Computed values

Compound; Space group; Functional; Formation energy per atom [eV atom⁻¹]
Ba2AgCo3F12; C2/m; r²SCAN+U; -2.8